| Compound | Case | Method | Remark | Doped-to-undoped band velocity ratio at the Fermi surface, corrected for supercell band folding | Fraction of spectral weight remaining in the unfolded band at the Fermi surface (FS) [%] | Ga character of the band at the Fermi surface [%] | Contribution of the replaced host atom to the band at the Fermi surface before doping [%] |
|---|---|---|---|---|---|---|---|
| bulk Si (Fd-3m) containing Ga_Si defects at a site fraction of 0.463% (2.3×10²⁰ cm⁻³) | neutral dopants in a periodic supercell, undoped r2SCAN lattice parameters, without SOC | LAK on r2SCAN geometries | not checked against measurements | 0.96 | 87 | 3.8 | 0.5 |